{"compound": "AgCu6Ge", "space_group": "P-6m2", "method": "DFT-r2SCAN", "density of states within about 0.2 eV of the Fermi level [states/eV per atom]": 0.284}
{"compound": "Pt5Pd", "space_group": "Cmmm, No. 65", "system": "shear strain of +4.5% between the [001] and [100] directions", "method": "DFT (LDA)", "density of states within about 0.2 eV of the Fermi level [states/eV per atom]": 1.681, "energy relative to the unstrained cell [meV/atom]": 8.238, "shear stress [GPa]": 4.128}
{"compound": "rock-salt HfN", "space_group": "Fm-3m", "system": "+5.4% shear strain between [001] and [110]", "method": "vdW-DF3-opt2", "density of states within about 0.2 eV of the Fermi level [states/eV per atom]": 0.295, "mean Fermi velocity [10⁵ m/s]": 10.86, "energy relative to the unstrained cell [meV/atom]": 12.78, "shear stress [GPa]": 6.522}
{"compound": "TaTiSi", "space_group": "I4/mmm", "method": "WC", "density of states within about 0.2 eV of the Fermi level [states/eV per atom]": 0.619}